[r2SCAN+D3(BJ)-ATM] trigonal ordered Sr0.25Ca0.75Cu in P3m1: N(E) within ~0.4 eV of EF = 0.580 states/eV per atom
[r²SCAN] monoclinic Sn2Cu4AgPd in Pm, V_{Cu}^0 (site 3 of 4), 32-atom supercell: N(E) within ~0.4 eV of EF = 0.311 states/eV per atom
[r2SCAN+rVV10] orthorhombic Pd2Ca5Ge in Fmmm, Ni_{Pd}, site fraction 1/8: N(E) within ~0.4 eV of EF = 0.497 states/eV per atom
[r2SCAN+D3(BJ)] trigonal YSb4Te7 in P-3m1, Nb_{Sb} (6-fold site), site fraction 1/12: N(E) within ~0.4 eV of EF = 0.569 states/eV per atom
[r²SCAN] monoclinic Pd2Ca5 in C2/c: N(E) within ~0.4 eV of EF = 0.564 states/eV per atom
[r²SCAN] tetragonal Ga3InIr4La2 in P-4m2, Tl_{In}, site fraction 1/4: N(E) within ~0.4 eV of EF = 0.448 states/eV per atom
[vdW-DF2] triclinic Sn3Au8Ca3 in P-1, V_{Au}^0 (10-fold site), 28-atom supercell: N(E) within ~0.4 eV of EF = 0.397 states/eV per atom
[r2SCAN+SOC] α-ThSi2-type lanthanum digermanide, Si_{Ge}, site fraction 1/20: N(E) within ~0.4 eV of EF = 0.433 states/eV per atom
[GGA-PBEsol] tetragonal MnSc2Ge2 in P4/mbm (remark: not the ground state): N(E) within ~0.4 eV of EF = 0.777 states/eV per atom, spin polarisation of the electronic states near the Fermi level = -27.83 %, maximum atom-resolved spin moment = 2.571 μB
[GGA-PBEsol] tetragonal InPtMg2Sr in I4mm, Ag_{In}, site fraction 1/5: N(E) within ~0.4 eV of EF = 0.504 states/eV per atom
[HSE] CaLa2Si2 in P4/mbm: N(E) within ~0.4 eV of EF = 0.328 states/eV per atom
[HSE] MgSc7Rh2Ag6 in I4mm: N(E) within ~0.4 eV of EF = 0.537 states/eV per atom, formation energy referenced to the P4/mmm phases of Sc4RhAg3 and Mg4RhAg3 = 6.660 meV atom⁻¹